Boltzmann equation in r2SCAN, with Mg's mass set to 139 predicts that orthorhombic Mg$_{3}$V$_{2}$O$_{8}$ [Cmce] (temperature: 300, mass of: Mg, mass: 139.0) has an average lattice thermal conductivity at 300 K (BTE, r2SCAN) with the atomic mass of one element changed of 5.91 W/m-K, a lattice thermal conductivity along the most conductive direction at 300 K (BTE, r2SCAN, atomic mass of one element changed) of 6.38 W/m-K, a r2SCAN BTE phonon thermal conductivity κ$_{ph}$ in the direction of poorest heat conduction at 300 K, with one element assigned a different mass of 5.39 W/m-K, a κ$_{L}$,max/κ$_{L}$,min at 300 K (r²SCAN, BTE, mass of one element modified) of 1.18, a direction-averaged κ$_{L}$ at 300 K without isotope scattering (r2SCAN phonon BTE, modified atomic mass for one element) of 6.05 W/m-K and a mean phonon Γ/ω at 300 K (r2SCAN BTE, atomic mass of one species altered) of 2.20 %.